{"compound": "bare tetragonal SrTiO3(001), SrO-ended", "system": "ordered monolayer of the thiol C6H6S (R-SH → RS* + H*, R = phenyl, H* on a surface anion)", "method": "r2SCAN+rVV10 on rev-vdW-DF2 geometries", "remark": "not checked against measurements; a small difference, which magnifies errors; at one density or more, protons moved, so the layer isn't quite the equation's product", "reaction energy per added molecule (on going from 3.30 to 4.95 per nm², negative if favourable) [eV]": -1.1}
{"compound": "cubic nickel monoaluminide", "space_group": "#221", "system": "randomly distributed substitutional Si on Al sites, mean over directions with stationary atoms, defect-to-lattice-site ratio 11.8:100, or 24% of the aluminum positions", "method": "PBEsol + Kubo-Greenwood", "residual resistivity [μΩ cm]": 7.6, "residual resistivity per defect concentration [μΩ cm per % of sites]": 0.64}
{"compound": "third intermediate in the aqueous oxidation of the Ge-Si bond of Ge(OH)3-SiH3 (a cluster model of SiGe) by H2O2 with HF", "system": "3 further explicit waters, etchant at 1 mol/L, its parts already together, multistep oxidation; at this point: with the bond broken and nothing in its place", "method": "B3LYP-D4/C-PCM", "Ge-Si distance (bond to the leaving group) [Å]": 3.970}
{"compound": "wurtzite AlN", "space_group": "P63mc", "system": "Zn on Al's site next to Zn on Al's site, charge 0, spin 1, about Cs symmetry, nucleus: N with 3 Al at 1.85 to 1.89 Å and 1 Zn at 1.97 Å, 3.24 Å from the atom with the most spin, mean of 2 alike", "method": "DD-PBE0 on HSE06 geometries", "remark": "sensitive to the k-mesh", "isotropic ¹⁴N hyperfine coupling a [MHz]": 1.51, "axial ¹⁴N hyperfine coupling b (A∥ = a + 2b) [MHz]": 1.67, "quadrupole coupling eQVzz/h of ¹⁴N [MHz]": 0.96, "net spin on the atom (in its Voronoi cell) [electrons]": 0.061}
{"compound": "the reaction WCl5* + Si(CH3)3* → WCl4* + SiCl(CH3)3* on W(110)", "method": "rev-vdW-DF2", "remark": "this method missed its lab check; only an estimate, as no saddle converged", "activation barrier from the separately adsorbed reactants [eV]": 2.45}
{"compound": "C-type yttrium(III) oxide", "system": "N–Ge defect pair (N(O)–Ge(Y)), charge +1, spin 1/2, on the Y site with 6 O at a mean 2.28 Å, about C1 symmetry, nucleus: O with 3 Y at 2.18 to 2.22 Å, 2.75 Å from the atom with the most spin", "method": "DD-PBE0 on HSE06 geometries", "isotropic ¹⁷O hyperfine coupling a [MHz]": -18.6, "axial ¹⁷O hyperfine coupling b (A∥ = a + 2b) [MHz]": -11.9, "quadrupole coupling eQVzz/h of ¹⁷O [MHz]": -1.06, "net spin on the atom (in its Voronoi cell) [electrons]": 0.070}
{"compound": "Si3Ge:Tl (P-4m2, [Tl] = 7.5×10²⁰ cm⁻³, 2.08% of Si sites)", "system": "ordered alloy, periodic neutral dopants, site beside 2 Si and 2 Ge, undoped r2SCAN lattice, site symmetry mm2, no SOC", "method": "r2SCAN meta-GGA", "remark": "the same calculation in HSE06 missed its lab check; another form is close in energy, and other methods may prefer it", "optical effective mass (undoped host with as many holes in rigid bands) [m_e]": 0.344, "unscreened plasma energy (undoped host with as many holes in rigid bands) [eV]": 1.74}
{"compound": "amorphous In-Zn oxide (In:Zn = 1:2)", "system": "O atom (neighbours Zn at 1.94 Å (which has 4 O), Zn at 1.97 Å (4 O), Zn at 2.00 Å (4 O), In at 2.19 Å (4 O); 3.15 Å from the defect) at an O vacancy (charge 0; the missing O was bonded to 1 In and 3 Zn; nearest metals Zn at 1.6 Å, In at 1.6 Å, Zn at 2.2 Å, Zn at 2.8 Å and In at 3.3 Å)", "method": "LAK on r2SCAN geometries", "remark": "such values missed their lab check; a learned potential made the glass; it may ionize in a larger cell", "quadrupole coupling C_Q of ¹⁷O [MHz]": -2.67, "field-gradient asymmetry η": 0.62}
{"compound": "silicon-rich hydrogenated amorphous silicon nitride (SiN:H) with 13% H (modelled as Si52N56H16)", "system": "reaction Si-N + HCl → Si-Cl + H-N of one molecule with one Si-N bond, at one 1.73 Å bond picked as typical, with the attacked Si bonded to 1 H, 2 N and 1 Si, and the leaving N to 3 Si at angles of 108° and 127° to the bond", "method": "transition-state theory on r2SCAN+rVV10", "remark": "not checked against measurements; the glass is a bond-switching model; the highest of 2 saddles; rough, as the saddle's unstable mode wasn't resolved; the attacked bond doesn't fully break; a higher saddle may lie on the way; no tunnelling or back reaction", "log10 of the prefactor in s⁻¹ (including the zero-point term, 900 °C)": 11.6}
{"compound": "gaseous SbCl2(NEtMe)", "system": "name: dichloro(ethylmethylamido)antimony", "method": "G0W0@ωB97X-D3(BJ)//ωB97X-D3(BJ)", "binding energy of occupied level 1 (counted from the highest, with levels of like energy grouped) [eV]": 9.0}
{"compound": "orthorhombic hafnium dioxide", "space_group": "#29", "system": "H–Ta defect pair (H(i)–Ta(Hf)), charge -1, spin 1/2, about C1 symmetry, nucleus: H with 1 Ta at 1.82 Å and 2 Hf at 2.02 to 2.44 Å, part of the defect, 1.82 Å from the atom with the most spin", "method": "DD-PBE0 on HSE06 geometries", "remark": "the electron may be partly the host's own", "isotropic ¹H hyperfine coupling a [MHz]": -25.3, "axial ¹H hyperfine coupling b (A∥ = a + 2b) [MHz]": 7.72, "net spin on the atom (in its Voronoi cell) [electrons]": 0.049}
{"compound": "hexagonal elemental ruthenium", "space_group": "#194", "system": "decohesion at a (0001) layer of interstitial hydrogen atoms, H areal density 7.9 nm⁻², i.e. 1 per 2 in-plane primitive cells, uncharged cell, interlayer spacing 2.13 Å at the cut", "method": "r2SCAN meta-GGA", "remark": "not checked against measurements", "relaxed work of separation (both faces together) [J/m²]": 4.49}
{"compound": "otherwise H-covered Si(001)-2×1", "system": "reaction GeH3SiH3(g) → GeH2SiH3* + H* (dissociative adsorption) at the two atoms of one dimer (bare Si and bare Si), 2.36 nm² cell", "method": "transition-state theory on rev-vdW-DF2//r2SCAN+rVV10", "remark": "r2SCAN+rVV10 missed its lab check on barriers", "log10 of the rate constant of crossing the barrier in s⁻¹ (from the adsorbed state, 800 °C)": 11.3, "log10 of the rate constant of crossing the barrier in s⁻¹ (from the adsorbed state, 1000 °C)": 11.5}
{"compound": "a-SiO2 with 1.4 free OH/nm²", "system": "ligand transfer O* + BF3 → O-BF2* + F*, which hands F to a top Si atom (originally bonded to 4 O), cell area 1.45 nm²", "method": "HSE06-D3(BJ)//r2SCAN+rVV10", "remark": "not checked against measurements; one patch of a glass that a learned potential made; the site is in a strained three-membered ring; the surface is metastable, as it has a lower form", "activation barrier (from the adsorbed state) [eV]": 0.31, "transition-state energy (relative to the separated reactants) [eV]": -0.15, "reverse barrier [eV]": 1.74, "overall barrier (largest rise from any state to a later one) [eV]": 0.31}
{"compound": "TaB2", "space_group": "P6/mmm", "system": "Sn migration by the interstitial mechanism", "method": "PBEsol on r2SCAN geometries", "remark": "not checked against measurements", "migration barrier (within the (001) plane) [eV]": 2.02, "solution energy at the highest saddle (against bulk Sn) [eV]": 15.53, "energy of the true interstitial above the lowest form, where it takes a host atom's site [eV]": 1.45, "migration barrier as a true interstitial, never resting on a host atom's site [eV]": 3.54}
{"compound": "an extra Y atom in amorphous Zr41Si11N48", "system": "relaxed from the largest voids, mean over sites", "method": "RPBE on r2SCAN geometries", "remark": "the same calculation in r2SCAN missed its lab check; a learned potential made the glass; other atoms move most in some hops; single hops understate the barrier to diffusion", "barrier of the easiest single hop [eV]": 1.63}
{"compound": "AlN in the flat-layer P6_3/mmc-type hexagonal structure (planarity imposed), with In on 12.5% and Y on 12.5% of cation sites", "system": "fully relaxed Al36In6Y6N48 supercell, one special quasi-random structure", "method": "r2SCAN+rVV10", "effective coordination number of Al": 4.2, "mean bond length of Al [Å]": 1.959, "effective coordination number of Y": 4.7, "mean bond length of Y [Å]": 2.228, "effective coordination number of In": 4.8, "mean bond length of In [Å]": 2.170}
{"compound": "one extra Rh atom in carbon-doped silicon oxide (SiCOH) with a 1:3 methyl-to-Si ratio", "system": "q = -1, ensemble mean over amorphous models, lowest-energy site in each", "method": "r2SCAN meta-GGA", "remark": "the glass is a bond-switching model", "Bader charge of Rh [e]": -0.71, "net spin moment [μB]": 0.0}
{"compound": "amorphous LaAlO3", "system": "one H2 molecule, at one cell's lowest site, centred 2.58 Å from the nearest atom of the undisturbed glass, closest contact H to O 2.27 Å", "method": "PBE0-D3(BJ) on r2SCAN+rVV10 geometries", "remark": "not checked against measurements; a learned potential made the glass", "solution energy (from the free gas, negative if bound) [eV]": -0.12}
{"compound": "Al4Sb3As", "space_group": "P-43m", "system": "Sn on Sb's site, an ordered alloy, with the pure elements as reservoirs", "method": "HSE06 hybrid DFT", "remark": "not checked against measurements", "formation energy with Fermi level in mid gap [eV]": 1.29, "most stable charge with Fermi level in mid gap [e]": -1, "formation energy with Fermi level at valence band top (charge +1) [eV]": 1.63, "formation energy with Fermi level at valence band top (charge -1) [eV]": 2.00}
{"compound": "cubic aluminium", "space_group": "#225", "system": "vacancy–N defect pair (V(Al)–N(i))", "method": "r2SCAN meta-GGA", "relaxation volume (216-site supercell) [Å³]": 0.5, "distance from the defect atom to the nearest Al atom [Å]": 1.93, "distance from the N defect atom to the center of the vacant site [Å]": 2.21}
{"compound": "(V_N + 2F) defect near the interface of Al2O3 with the Al0.25Ga0.75N(0001) substrate", "system": "at a depth of 1.5 Å in Al0.25Ga0.75N, measured from interface 1 between its Ga face (0001) and Al2O3", "method": "HSE06 hybrid DFT", "remark": "one site in one model; the defect moves or rebonds away from this site; not checked against measurements", "binding energy (positive if bound) relative to 2 free F atoms (charge +2 before and after) [eV]": 6.47, "binding energy (positive if bound) relative to 2 free F atoms (Fermi level at the CBM of Al0.25Ga0.75N) [eV]": 9.69}
{"compound": "gaseous Ru(vtms)(CO)4", "system": "name: tetracarbonyl(vinyltrimethylsilane)ruthenium", "method": "r2SCAN-D4//ωB97X-D3(BJ)", "remark": "not checked against measurements", "vertical ionization energy [eV]": 8.03, "adiabatic ionization energy [eV]": 7.38, "adiabatic electron affinity [eV]": 1.03, "anion vertical detachment energy [eV]": 2.10}
{"compound": "MFM capacitor at V = 0 (film: Pca21 Hf0.5Zr0.5O2 (111), both electrodes: Ru (0001))", "system": "6 cation planes thick, ordered alloy, hcp Ru strained to fit the film, abrupt single-domain model, polarization counted from cubic fluorite, with Mo in place of all the outermost cations and 1 O added for each outermost cation at its top interface, polarized away from the top interface", "method": "TASK on r2SCAN+rVV10 geometries", "remark": "the same calculation in HSE06 missed its lab check", "electron barrier (interface that the polarization points away from) [eV]": 2.99, "electron barrier (interface that the polarization points toward) [eV]": 2.50, "hole barrier (interface that the polarization points away from) [eV]": 2.35, "hole barrier (interface that the polarization points toward) [eV]": 2.84}
{"compound": "MoOCl4 + PH3 → MoO(PH2)Cl3 + HCl TS (protolysis, gas phase)", "system": "singlet-state reaction", "method": "ωB97X-D3(BJ)", "H-Cl distance (forming bond) [Å]": 1.60, "H-Cl Mayer bond order (forming bond)": 0.42}
{"compound": "HfO2 on (001)-oriented Si", "system": "O atom (bonded to 1 Si at 1.64 Å and 1 Hf at 2.07 Å with an angle of 136°; 4.1 Å from the defect's centre; 0.9 Å into the amorphous HfO2 from the interface) at a Si dangling bond (backed by two Si and one O) with added OH (charge 0; 0.4 Å into the amorphous HfO2 from the interface) in a stack", "method": "HSE06 hybrid DFT", "remark": "one small model of the interface", "intrinsic-atomic-orbital (IAO) charge of O (ground state) [e]": -0.87}
{"compound": "β-ZrF4(100)", "system": "ligand transfer F* + SOCl2 → Cl* + SOFCl, which hands Cl to a top Zr atom (originally bonded to 6 F), 1.54 nm² cell", "method": "r2SCAN+rVV10", "Bader charge of the reacting Zr atom at the transition state [e]": 2.85, "Bader charge of the reacting F atom at the transition state [e]": -0.68, "Bader charge of the reacting S atom at the transition state [e]": 1.94, "Bader charge of the reacting Cl atom at the transition state [e]": -0.55}
{"compound": "the gas-phase protolysis Ta(CH3)3Cl2 + CH3C(O)OH → Ta(CH3C(O)O)(CH3)3Cl + HCl", "method": "r2SCAN-D4//ωB97X-D3(BJ)", "remark": "the same calculation in ωB97M-V missed its lab check on transition metals' reaction enthalpies", "reaction enthalpy at 298 K [kJ/mol]": 6.0}
{"compound": "interstitial H near the interfaces of the ZrO2/SiO2 stack on Si(001)", "system": "0.3 Å on the a-SiO2 side of interface 4, the lower (001) face of Si, +1 state bonded to 1 O, -1 state bonded to 1 Si", "method": "HSE06 hybrid DFT", "remark": "one site in one model; one charge is only metastable; its depth differs with its charge; this method missed its lab check", "transition level above valence band of Si (+1/0) [eV]": 1.33, "transition level below conduction band of Si (+1/0) [eV]": -0.21, "transition level above valence band of amorphous ZrO2 (+1/0) [eV]": 4.63, "transition level below conduction band of amorphous ZrO2 (+1/0) [eV]": 0.43, "transition level above valence band of amorphous SiO2 (+1/0) [eV]": 5.10, "transition level below conduction band of amorphous SiO2 (+1/0) [eV]": 2.37}
{"compound": "amorphous indium zinc oxide with an atomic In:Zn ratio of 5:1", "system": "O atom (neighbours In at 2.11 Å (which has 5 O), In at 2.14 Å (5 O), In at 2.20 Å (5 O); 3.22 Å from the defect) at an O vacancy (charge +2; the missing O was bonded to 3 In; nearest metals In at 2.3 Å, In at 2.5 Å, In at 3.0 Å, In at 3.6 Å and In at 3.7 Å), spectrum broadened by 1 eV, photon energies calibrated using the experimental ZnO peak", "method": "r2SCAN with a full core hole", "remark": "such values missed their lab check; a learned potential made the glass; includes a lasting rearrangement of the glass", "onset of the O K-edge absorption (where the cross-section reaches 0.25 Mb) [eV]": 530.92, "centroid of the O K-edge absorption (over 528 to 548 eV) [eV]": 538.04, "peak energy of the O K-edge absorption (1st of 5 peaks) [eV]": 532.0, "peak energy of the O K-edge absorption (2nd of 5 peaks) [eV]": 533.5, "peak energy of the O K-edge absorption (3rd of 5 peaks) [eV]": 535.5, "peak energy of the O K-edge absorption (4th of 5 peaks) [eV]": 537.1}
{"compound": "cubic Mg3CdTe4", "space_group": "#215", "system": "Cd-site Ge, atomically ordered alloy, growth limit most favourable to defect formation, germanium and cadmium chemical potentials of 0 and -0.9 eV, respectively, measured from the elements", "method": "r2SCAN+rVV10 with HSE06 band edges", "remark": "not checked against measurements", "formation energy with Fermi level at valence band top (charge +2) [eV]": -0.74, "formation energy with Fermi level at valence band top (charge +1) [eV]": -0.15, "formation energy with Fermi level at valence band top (charge 0) [eV]": 0.93, "formation energy with Fermi level at valence band top (charge -1) [eV]": 3.82, "formation energy with Fermi level at valence band top (charge -2) [eV]": 7.04, "formation energy with Fermi level in mid gap [eV]": 0.93}
{"compound": "corner-site SiH-Si bond of a Si10 cluster model of H-terminated Si(111), oxidized in water by ClO⁻", "system": "3 additional explicit water molecules, 1 M etchant, stepwise oxidation", "method": "ωB97M-V/SMD//B3LYP-D4", "remark": "this method missed its lab check; the change with temperature is unreliable; only the oxidant's O transfer was searched, and its Cl transfer may be much faster", "Gibbs energy barrier at 80 °C (largest rise from the reactants or any minimum reached first) [kJ/mol]": 71.4, "log10 of the Eyring rate per bond in s⁻¹ (80 °C, 1 mol/L of etchant)": 2.3}